DFT results

According to rVV10, Ta4Se3S5 (space group Cm, #8) has a softest optical mode frequency at q = 0 (negative if unstable) of 77.19 cm-1.
At the LDA level, CsNaC2 (space group Pmmn, #59) shows an E_form of 0.41 eV per atom.
According to r2SCAN, CdZn3O4 (space group P-4m2, #115) (remark: without LO-TO splitting) has a highest phonon wavenumber at q = 0 (without LO–TO splitting) of 539 cm-1.
According to r2SCAN, ZnGa2STe3 (space group P1, #1) has an atomic volume of 28.3 Å3/atom.
According to PET-OMAD-S (machine-learned potential), orthorhombic lead chloride (P = 2 GPa) has an incompressibility of 40 GPa. In the lab, PbCl2 (orthorhombic, Pnma) at ambient pressure shows a bulk modulus of 28.94 GPa (single crystal, 298 K, adiabatic, Hill average from single-crystal elastic constants, Brillouin scattering).
At the rVV10 level, I2BrF (space group C2/m, #12) shows an E_form of -0.77 eV per atom.
At the rev-vdW-DF2 level, Li3Tl (space group Fm-3m, #225) shows a DOS within ~0.2 eV of EF of 0.392 states/eV per atom and a mean Fermi speed of 8.518 10⁵ m/s.
According to SCAN, Ta4GeSi7 (space group Pmm2) (remark: doubtful: it includes the strain energy of another functional's geometry) has an E_form of -0.31 eV per atom.
According to HSE06, Ba2LaBiO6 (space group C2/m, #12) has a calculated Eg (direct) of 3.889 eV. When it is measured, the optical gap is 1.77 eV (monoclinic double perovskite, powder, diffuse reflectance).
According to r2SCAN, Ba2LaRuO6 (space group P-1, #2) (remark: not the ground state; without LO-TO splitting) has a highest phonon wavenumber at q = 0 (without LO–TO splitting) of 740 cm-1.
According to LDA, Ca6SiGeO2 (space group Fm-3m, #225) has an incompressibility of 71 GPa.
At the MACE-MPA-0 (machine-learned potential) level, LaCoSi3 (space group Fmm2, #42) shows an atomic volume of 17.0 Å3/atom.